First-principles data

Co2MnSb [Fm-3m] (with the lattice vectors of Co2MnGa) was studied in DFT (r2SCAN), where its avg. NN distance r_NN equals 2.458 Å and its average nearest-neighbor distance at the 8-coordinate Sb site equals 2.458 Å.

MgLuY [I4mm] (with the lattice vectors of MgLaY) was studied in DFT (PBEsol), where its ⟨v_F⟩ equals 1.994 10⁵ m/s, its ħω_p (directional average) equals 2.765 eV, its intraband plasma energy for polarisation parallel to the basal plane equals 2.904 eV, its ω_p ∥ c equals 2.464 eV, its direction-averaged resistivity scaling figure of merit (ρ_0λ) equals 14.44 10⁻¹⁶ Ω m² and its basal-plane ρλ equals 13.24 10⁻¹⁶ Ω m².

Within DFT (PBEsol), Al4P3As [P-4m2] (biaxial ε_∥ = -1%, (001) plane) (remark: without LO-TO splitting) is found to have a highest-frequency Γ mode without LO–TO splitting of 466 1/cm.

Within DFT (PBEsol), RbKBaSnI6 [R3] is found to have a bulk modulus B of 14 GPa.

Within MACE-MPA-0 (machine-learned potential), Tl3ClBr2 [P-3m1] is found to have a G_VRH of 5.61 GPa, a Hill Young's modulus E_H of 15.25 GPa, an elastic constant C11 of 25.05 GPa, an elastic constant C12 of 12.84 GPa, an elastic constant C13 of 15.95 GPa and an elastic constant C33 of 23.63 GPa.

Au3AgZn2 [P4/mmm] was studied in DFT (r2SCAN), where its DOS near E_F (about ±0.4 eV) equals 0.243 states/eV per atom.

Within HISS+SOC, Ag4TiTe4 [I-42m] ((110) plane strained biaxially by -4.5%, remaining dimensions unchanged) is found to have a computed min. direct gap of 1.988 eV, a ΔE vs. the undeformed cell of 37.26 meV per atom and an avg. in-plane stress (+ = tension) of -5.060 GPa.

Ga2SSe2 [Imm2] was studied in DFT (PBEsol), where its static k value equals 11.

Within DFT (PBEsol), ZrWNb2N4 [P3m1] is found to have an atomic volume of 11 Å³ per atom.

Within DFT-LDA, Ga5AlPN5 [P3m1] is found to have a DOS near E_F (about ±0.4 eV) of 0.057 states/eV per atom.

Within MACE-MPA-0 (machine-learned potential), Cs4KClI4 [Immm] (remark: doubtful: the cell and its end members may not have kept one structure) is found to have a mixing energy relative to Cs5ClI4 and K5ClI4 in the Immm structure of 6.495 meV per atom.

Hf3TiTa4Ge4 [I4mm] was studied in DFT (PBEsol), where its E_f equals -0.6 eV per atom.

YAu2In2 [I4/mmm] was studied in hybrid DFT (HSE06), where its computed E_gap equals 0.0 eV.

Within DFT (PBEsol), Li2AlBS4 [I-4] (remark: without LO-TO splitting) is found to have a highest-frequency Γ mode without LO–TO splitting of 637 1/cm.

Within DFT (r2SCAN), GeSi3 [R-3] (biaxial ε_∥ = -0.5%, (0001) plane) (remark: doubtful: the average over energy may be far from the value at the Fermi level itself, and can even change the other way) is found to have a DOS near E_F (about ±0.2 eV) of 0.064 states/eV per atom.

ScGaAlN3 [P3m1] (biaxial ε_∥ = +1.5%, (0001) plane) was studied in PET-MAD-S 1.6 (machine-learned potential), where its atomic volume equals 10 Å³ per atom.

MgYAgAu [I4/mmm] was studied in HSEsol, where its computed E_gap equals 0.0 eV.

Ag4Sn2Se3STe2 [P1] was studied in r²SCANh, where its atomic volume equals 29 Å³ per atom.

Na5Ga2 [R-3m] was studied in hybrid DFT (HSE06), where its bulk modulus B equals 15 GPa.

ZrRu4Ga3 [P4/mmm] was studied in hybrid DFT (HSE06), where its atomic volume equals 14 Å³ per atom.

InAl3N2P2 [Cm] was studied in r²SCAN+SOC, where its computed E_gap equals 0.0 eV.

Ag2ZnSiS2Se2 [C2] was studied in mBJ, where its m_h* (harmonic average over directions) equals 1.326 m0.

Within PET-OMat-S (machine-learned potential), Y2Sc3In2N7 [R3m] (biaxial ε_∥ = -4.5%, (0001) plane) is found to have an atomic volume of 12 Å³ per atom.

Within DFT (r2SCAN), Al3P2As [I-4m2] (at 1 GPa) (remark: without LO-TO splitting) is found to have a highest-frequency Γ mode without LO–TO splitting of 454 1/cm.